Simulation summary

Crystal; Space group; System; Functional; Remark; Result
h-boron nitride; -; Ti_B, using elemental reference phases for the atomic chemical potentials; rev-vdW-DF2 with HSE06 band edges; "not converged with the cell's size; not checked against measurements"; "formation energy ΔE_f with the Fermi level at the center of the bandgap 3.19 eV; favored charge state for the Fermi level at the gap center 1 e"
3R-indium monoselenide; -; Ru_i, using elemental reference phases for the atomic chemical potentials; HSE06; "a lower state may be missing; a hybrid suits this metal reservoir poorly; not checked against measurements"; "formation energy ΔE_f with the Fermi level at the center of the bandgap 1.55 eV; favored charge state for the Fermi level at the gap center 0.00 e; E_f(q = +1, E_F = E_VBM) 1.37 eV; E_f(q = 0, E_F = E_VBM) 1.55 eV"
ZrO2 (zirconium dioxide); Pca21; Y_Zr, using elemental reference phases for the atomic chemical potentials; rev-vdW-DF2 with HSE06 band edges; not checked against measurements; "formation energy ΔE_f with the Fermi level at the center of the bandgap 0.37 eV; favored charge state for the Fermi level at the gap center -1 e"
cubic Sc2O3; Ia-3; interstitial Zn, with the pure elements as reservoirs; r2SCAN with HSE06 band edges; "a lower state may be missing; not checked against measurements"; "formation energy ΔE_f with the Fermi level at the center of the bandgap 2.33 eV; favored charge state for the Fermi level at the gap center 2 e"